crystal; method; interfacial energy [J m⁻²]
Sc3CoC4/AlN (10-10) contact; DFT (r2SCAN); 1.72
LaH2/GaN (000-1) contact; DFT (r2SCAN); 0.42
Lu3Si5/AlSb (110) contact; DFT (r2SCAN); 0.57
TiNi/Si (110) contact; DFT (r2SCAN); -0.29
Re2P/β-Ga2O3 (001) contact; DFT (r2SCAN); 1.56
ErPt2/6H-SiC (0001) contact; DFT (r2SCAN); 1.25
Ru2Si on Si(111), with segregated Cl; DFT (r2SCAN); 0.06
Sc3CoC4/H-terminated diamond (111) contact; DFT (r2SCAN); 0.07
Zr5Si3/Si (111) contact, with interfacial N; DFT (r2SCAN); -0.36
Ru2Si on Si(001), with segregated Pd; DFT (r2SCAN); -0.34
Sc3Si5 on Si(001), with segregated Mo; DFT (r2SCAN); 0.92
Pt3Si/AlGaN2 (0001) contact; DFT (r2SCAN); 1.14
AuCu3/3C-SiC (001) contact; DFT (r2SCAN); 1.71
NbPt2/β-Ga2O3 (001) contact; DFT (r2SCAN); 1.66
Li/GaSb (110) contact; DFT (r2SCAN); -2.49
Sc3Si5/Si (110) contact, with interfacial Se; DFT (r2SCAN); 0.35